anatase TiO$_2$:Sr (2 Sr replacing Ti, 2 O vacancies, 8-formula-unit cell), stress-free P$\bar{1}$ cell, most stable atomic arrangement found, axes from the ideal anatase unit cell (a ≤ b)
functional: LDA
remark: the same calculation in PBEsol on the r2SCAN+rVV10 structure missed its lab check; the anatase cell is probably only metastable; the anatase cell is partly reconstructed
ε$_∞$,aa: 4.53
high-frequency relative permittivity ε$_∞$ in the b direction: 4.22
optical-frequency dielectric constant for E ∥ c: 4.69

anatase TiO2 with 4 interstitial H and 1 Ti vacancy in 16 formula units, stress-free P$\bar{4}$ cell, most stable atomic arrangement found, axes from the ideal anatase unit cell (a ≤ b)
functional: LDA
remark: the same calculation in PBEsol on the r2SCAN+rVV10 structure missed its lab check
ε$_∞$,aa: 6.65
high-frequency relative permittivity ε$_∞$ in the b direction: 6.65
optical-frequency dielectric constant for E ∥ c: 5.79

SrTiO$_3$ (perovskite, 4 f.u. cell, 1 Ba in place of Sr), (001)-oriented film under +1% biaxial strain, space group Pm, pseudocubic axes with a ≤ b
functional: LDA
remark: the same calculation in PBEsol on the r2SCAN+rVV10 structure missed its lab check; for one orientation of the dopants
ε$_∞$,aa: 6.07
high-frequency relative permittivity ε$_∞$ in the b direction: 6.07
optical-frequency dielectric constant for E ∥ c: 6.35

perovskite phase of SrHfO$_3$, Pnma, cell relaxed at zero pressure, pseudocubic frame with a ≤ b ≤ c
functional: r2SCAN+rVV10
remark: not checked against measurements; from finite fields, so perhaps 2-3% low
ε$_∞$,aa: 4.04
high-frequency relative permittivity ε$_∞$ in the b direction: 4.07
optical-frequency dielectric constant for E ∥ c: 4.07